First-principles data

## Be<sub>2</sub>LiF<sub>5</sub> in C2, No. 5
r2SCAN+rVV10 results
volume: 10.4 Å³ per atom